Within HSE06, a Ba-on-Ti substitution (Ba(Ti)) in rocksalt TiN (1/27 substitution) is found to have an energy of substitution of 9.13 eV.